First-principles data

Compound & System & Functional & Remark & Result \\
\hline
Si$_2$N$_2$O (amorphous) & reaction Si-N + H2 → Si-H + H-N of one molecule with one Si-N bond, at one 1.73 Å bond picked as typical, with the attacked Si bonded to 1 O and 3 N, and the leaving N to 3 Si at angles of 86° and 119° to the bond, at the transition state & r2SCAN+rVV10 & a learned potential made the glass; other bonds change too; the highest of 3 saddles; the attacked bond doesn't fully break & Si···N separation of the attacked centre and the leaving atom 1.88 angstrom; Si(attacked)–H(attacking, from the molecule) distance 2.25 angstrom; H(attacking)–H(transferred) distance 1.82 angstrom; leaving N–transferred H separation 1.03 angstrom \\
amorphous SiOCN with 11 at.% H (Si$_{40}$O$_{40}$N$_{18}$C$_{10}$H$_{14}$ model) & reaction Si-N + H2 → Si-H + H-N of one molecule with one Si-N bond, at one 1.74 Å bond picked for a low transition state, with the attacked Si bonded to 1 O, 1 N and 2 C, and the leaving N to 1 H and 2 Si at angles of 113° and 121° to the bond, in the product & r2SCAN+rVV10 & the glass is a bond-switching model & Si···N separation of the attacked centre and the leaving atom 3.09 angstrom; Si(attacked)–H(attacking, from the molecule) distance 1.46 angstrom; H(attacking)–H(transferred) distance 2.11 angstrom; leaving N–transferred H separation 1.01 angstrom \\
amorphous SiBCN with 8% H (modelled as Si28B24N54C8H10) & reaction Si-N + H2 → Si-H + H-N of one molecule with one Si-N bond, at one 1.97 Å bond picked for a low transition state, with the attacked Si bonded to 4 N, and the leaving N to 1 B and 3 Si at angles of 82°, 106° and 126° to the bond, with the molecule beside it, before it reacts & r2SCAN+rVV10 & the glass is a bond-switching model & Si···N separation of the attacked centre and the leaving atom 1.97 angstrom; Si(attacked)–H(attacking, from the molecule) distance 4.37 angstrom; H(attacking)–H(transferred) distance 0.75 angstrom; leaving N–transferred H separation 3.26 angstrom \\
silicon-rich hydrogenated amorphous silicon nitride (SiN:H) with 13% H (modelled as Si52N56H16) & reaction Si-N + H2O → Si-OH + H-N of one molecule with one Si-N bond, at one 1.81 Å bond picked for a low product, with the attacked Si bonded to 1 H, 2 N and 1 Si, and the leaving N to 3 Si at angles of 107° and 133° to the bond, with the molecule beside it, before it reacts & r2SCAN+rVV10 & the glass is a bond-switching model & Si···N separation of the attacked centre and the leaving atom 1.77 angstrom; separation between the Si under attack and the incoming molecule's O 3.17 angstrom; r(O_mol···H_transferred) 0.97 angstrom; leaving N–transferred H separation 3.84 angstrom \\
hydrogenated amorphous silicon carbonitride (SiCN:H) with 21% H (modelled as Si46N32C26H28) & reaction Si-N + H2O → Si-OH + H-N of one molecule with one Si-N bond, at one 1.79 Å bond picked as typical, with the attacked Si bonded to 3 N and 1 C, and the leaving N to 3 Si at angles of 116° and 120° to the bond, with the molecule beside it, before it reacts & r2SCAN+rVV10 & the glass is a bond-switching model & Si···N separation of the attacked centre and the leaving atom 1.79 angstrom; separation between the Si under attack and the incoming molecule's O 3.70 angstrom; r(O_mol···H_transferred) 0.99 angstrom; leaving N–transferred H separation 4.06 angstrom \\
hydrogenated amorphous silicon carbon nitride (SiCN:H) with 39 at.% H (model composition Si$_{36}$N$_{22}$C$_{28}$H$_{54}$) & reaction Si-N + H2O → Si-OH + H-N of one molecule with one Si-N bond, at one 1.77 Å bond picked as typical, with the attacked Si bonded to 1 N and 3 C, and the leaving N to 3 Si at angles of 113° and 119° to the bond, in the product & r2SCAN+rVV10 & the glass is a bond-switching model & Si···N separation of the attacked centre and the leaving atom 3.54 angstrom; separation between the Si under attack and the incoming molecule's O 1.63 angstrom; r(O_mol···H_transferred) 3.05 angstrom; leaving N–transferred H separation 1.02 angstrom \\
Si$_{44}$N$_{62}$H$_{26}$ supercell representing amorphous SiN:H with 20 at% H & reaction Si-N + H2S → Si-SH + H-N of one molecule with one Si-N bond, reactant complex, one representative bond of original length 1.75 Å between the attacked Si (bound to 4 N) and the leaving N (bound to 3 Si, at 112° and 124° to the bond) & r2SCAN+rVV10 & the glass is a bond-switching model & Si···N separation of the attacked centre and the leaving atom 1.75 angstrom; separation between the Si under attack and the incoming molecule's S 6.69 angstrom; r(S_mol···H_transferred) 1.34 angstrom; leaving N–transferred H separation 6.87 angstrom \\